Calculated properties

ZnMgSr2 (P4/mmm), (110)-oriented surface, d_slab = 8.2 Å / DFT-LDA / work function 2.86 eV